{"compound": "OH-terminated amorphous SiO2 (4.1 OH nm⁻²)", "system": "reaction O-H* + SiHCl3 → O-SiHCl2* + HCl, 1.45 nm² supercell", "method": "ωB97M-V//r2SCAN+rVV10", "remark": "r2SCAN+rVV10 missed its lab check on barriers; one patch of a glass that a learned potential made; the reference surface relaxed to a lower form; the slab has a lower form", "transition-state energy (relative to the separated reactants) [eV]": 0.19}
{"compound": "amorphous Si3N4, surface groups: 4.3 NH2/nm² + 4.3 NH/nm²", "system": "reaction [C2H3O2]* + Mo(PhEt)2 → [C2H3O2]Mo(PhEt)* + PhEt (Mo(PhEt)2 = bis(ethylbenzene)molybdenum) at a full inhibitor layer of acetic acid (bound by AcOH + NH2* → C2H3O2* + NH3; 4.3 per nm²), less one molecule per cell,, 1.16 nm² supercell", "method": "ωB97M-V//r2SCAN+rVV10", "remark": "not checked against measurements; from a constrained structure, not a true saddle; its edge-sharing tetrahedra may be unusually reactive; one patch of a glass that a learned potential made; the constraint may raise the top; the slab has a lower form", "transition-state energy (relative to the separated reactants) [eV]": 0.94, "activation barrier (from the adsorbed state) [eV]": 2.22}
{"compound": "clean (0001) surface of ruthenium", "system": "reaction Ru(tmm)(CO)3 → Ru(tmm)(CO)2* + CO* (Ru(tmm)(CO)3 = tricarbonyl(trimethylenemethane)ruthenium) at a full inhibitor layer of trimethoxy(propyl)silane (bound by Si(nPr)(OMe)3 → SiC6H15O3* + ½ H2; 1.9 per nm²), less one molecule per cell,, 1.57 nm² supercell", "method": "r2SCAN+rVV10", "remark": "not checked against measurements; other bonds change too", "transition-state energy (relative to the separated reactants) [eV]": -4.03, "shift of the transition-state energy by the inhibitor (inhibited less uninhibited surface, each at its best site) [eV]": -0.09, "reaction energy (from the separated reactants to the adsorbed products) [eV]": -4.15}
{"compound": "clean (110) surface of tungsten", "system": "reaction Mo(PhEt)2 → C16H19Mo* + H* (by C-H scission; Mo(PhEt)2 = bis(ethylbenzene)molybdenum) at a full inhibitor layer of butanal (bound by butanal → C4H7O* + ½ H2; 4.0 per nm²), less one molecule per cell,, 1.48 nm² supercell", "method": "r2SCAN+rVV10", "remark": "not checked against measurements", "transition-state energy (relative to the separated reactants) [eV]": -0.33, "activation barrier (from the adsorbed state) [eV]": 0.78, "shift of the transition-state energy by the inhibitor (inhibited less uninhibited surface, each at its best site) [eV]": 3.57, "reaction energy (from the separated reactants to the adsorbed products) [eV]": -1.39}